formula, space group, case, functional, result
BaCdSiTe4, I-4, -, DD-RSH-CAM with spin-orbit coupling, computed energy by which the lowest direct gap exceeds the band gap with the DD-RSH-CAM functional 0.00 eV
Sr2SiP4, I-42d, -, "an independent-particle absorption spectrum (r2SCAN+rVV10, shifted to HSE06's gap)", double refraction for 589 nm light 0.393; refractive index at a wavelength of 589 nm 3.39; computed absorption onset relative to the band gap 0.13 eV
CaBi₂Te₄, R3̄m, -, optB86b-vdW, mass per unit volume 6.70 g/cc; energy above the convex hull of competing phases 23 meV per atom
Sr₂MgO₂Cl₂, I4/mmm, carriers: both, "PBEsol, with HSE06's band energies", "conduction-band density-of-states mass from the HSE06 band structure 0.51 m_0; hole mobility along the highest-mobility axis (full matrix elements) 7 cm² V⁻¹ s⁻¹; μ_p in the basal plane of a uniaxial (tetragonal, trigonal or hexagonal) crystal 7 cm² V⁻¹ s⁻¹; μ_p ∥ c (uniaxial crystal) 0 cm² V⁻¹ s⁻¹; hole weighted mobility μ_w (mobility × DOS mass^(3/2)) 27 cm² V⁻¹ s⁻¹; τ_m (holes) 4 fs"
K₃BiO₄, Pmn2₁, -, r2SCAN+rVV10, computed electronic band gap 2.29 eV
LaLu₅Rh₄, P4/mmm, -, DFT-r2SCAN, volume 21.4 Å3/atom
ZrICl, C2/m, -, "r2SCAN+rVV10, averaged at 300 K", average hole effective mass 1.19 m_0
LiCaN, Pnma, -, DFT-r2SCAN, volume 14.1 Å3/atom
LiGeBO4, I-4, -, r2SCAN+rVV10, frequency of the lowest-lying optic mode at the zone centre 243 cm-1; highest zone-centre vibrational frequency including the LO shift 1100 cm-1
TaNiB₂, Pnma, -, "PBEsol, quasi-harmonic to first order", "average linear thermal expansion coefficient at room temperature (PBEsol) 6.2 ppm/K; average linear thermal expansion coefficient from 300 to 1000 K calculated with PBEsol 7.6 ppm/K; Grüneisen γ (PBEsol, 300 K) 1.70; α_V B_T (300 K, PBEsol) 5.46 MPa/K"
Zn₂Mo₃O₈, R3m, -, DFT-r2SCAN, mass per unit volume 6.04 g/cc; energy above the convex hull of competing phases 45 meV per atom; E_coh 5.22 eV atom⁻¹
InAl₃As₄, P4̄3m, -, r2SCAN+rVV10, frequency of the lowest-lying optic mode at the zone centre 74 cm-1; highest zone-centre vibrational frequency including the LO shift 385 cm-1
Zr₂CBr₂ MXene, -, -, rev-vdW-DF2, mass per unit volume 5.89 g/cc; energy above the convex hull of competing phases -108 meV per atom; total DOS at the Fermi energy 0.24 per eV per atom
LiMgPd, P4/nmm, -, DFT-r2SCAN, net magnetization 0.00 μB/atom
Tl₃V₅O₁₄, P31m, -, DFT-HSE06, computed minimum direct band gap 2.94 eV; computed E_g^SOC 2.90 eV
Na₂TiO₃, C2/m, -, DFT-r2SCAN, ε_∞ 3.96; frequency of the lowest-lying optic mode at the zone centre -56 cm-1; highest zone-centre vibrational frequency including the LO shift 686 cm-1